Simulation summary

According to MACE-MPA-0 (machine-learned potential), the (100) surface of TiVO₄ [Pmma] (7.6 Å film) has an E_surf of 0.53 J m⁻².
According to HSEsol, the (10-10) surface of ScV₂B₆ [P6/mmm] (4.5 Å film) has an electronic DOS in a window of about ±0.2 eV centered on the Fermi energy of 0.360 states/eV per atom.
According to r2SCAN, the (010) surface of MgCd₅Te₆ [Cm] (6.9 Å film) has an E_surf of 0.29 J m⁻².
At the r2SCAN level, the (11-20) surface of CuSnSb [P3m1] (8.1 Å film) shows a calculated band gap of 0.00 eV.
According to r2SCAN+SOC, Sr2AlGeAs [P-1] has a calculated max. energy gap near EF of 0.367 eV and a calculated energy separation between the highest filled and lowest empty states of 0.367 eV.
According to r2SCAN, B₅PAs₃Sb [R3m] has a cell length a of 3.419 Å, a c lattice constant of 41.92 Å, a density ρ of 5.066 g/cm3, a mean nearest-neighbour distance of 2.054 Å and a minimum atomic pair distance r_min of 1.955 Å.
According to PBEsol, Mg₄PtSn [R-3m] has a C33 of 69.48 GPa, a C44 of 17.92 GPa and a Poisson's ratio (Hill) of 0.348.
At the rVV10 level, a neutral selenium antisite on the tin site (site 2 of 2) in TaSn₂S₃Se₃ [P3m1] (36-atom cell, from the pure elements) shows a defect formation enthalpy ΔHf of 1.58 eV.
According to r2SCAN, a neutral vacancy on the selenium sublattice in ordered Rb₂Se₀.₅Te₀.₅ [R-3m] (24-atom cell) has a mean outward relaxation of the nearest neighbours around the defect of 0.139 Å and a maximum host-atom displacement Δr_max of 0.170 Å.
At the MACE-MPA-0 (machine-learned potential) level, Sc₂CuGe₂ [C2/m] shows a minimum optical phonon frequency ω_min at the Γ point (imaginary modes negative) of 75.08 1/cm.
At the r2SCAN level, Ag substituting for Ni (next to 9 Ni and 3 Pd) in PdNi5 [P-62m] (1 in 30) shows an electronic DOS in a window of about ±0.4 eV centered on the Fermi energy of 1.297 states/eV per atom, a spin polarization near EF of -78.26 %, a total spin moment ms of the cell of 22.76 Bohr magnetons and a highest spin moment of any atom of 0.827 Bohr magnetons.
At the GAM level, Cd₃Zn₂Te₄Se [Cm] shows a formation energy per atom of -0.38 eV per atom.